{"formula": "monoclinic PbHgTe2", "sg": "#5", "xc": "PBEsol", "energy relative to the C2/m ordering [meV per atom]": 0.236}
{"formula": "ZrCo3Al2", "sg": "P4/mmm", "xc": "LDA", "ΔEf [eV/atom]": -0.52}
{"formula": "orthorhombic La4PtSeS2", "sg": "#65", "xc": "r2SCAN", "D(E) averaged from about 0.4 eV below to about 0.4 eV above EF [states/eV per atom]": 0.657, "energy relative to the P2/m ordering [meV per atom]": -6.405}
{"formula": "orthorhombic Zr3PbC", "sg": "#63", "case": "(010) plane strained biaxially by -1.6%", "xc": "PET-OMat-S (machine-learned potential)", "volume [Å³/atom]": 19.5}
{"formula": "tetragonal Mg3LiHg2", "sg": "#123", "xc": "PET-OMat-S (machine-learned potential)", "Hill shear modulus [GPa]": 15.34, "E_VRH [GPa]": 40.43, "c11 [GPa]": 47.08, "c12 [GPa]": 33.89, "c13 [GPa]": 28.92, "c33 [GPa]": 56.12}
{"formula": "K2NiF4-type Ca2SiO4", "sg": "I4/mmm", "xc": "MACE-MPA-0 (machine-learned potential)", "ΔEf [eV/atom]": -3.03, "measured": "Ca2SiO4 (larnite, P21/c): formation enthalpy = -2319.6 kJ/mol (298 K)"}
{"formula": "trigonal ordered HfSnS3.5Se0.5", "sg": "#156", "xc": "rVV10", "volume [Å³/atom]": 23.6}
{"formula": "monoclinic TeAsI", "sg": "#5", "xc": "rev-vdW-DF2", "energy relative to the P21/m ordering [meV per atom]": 79.26}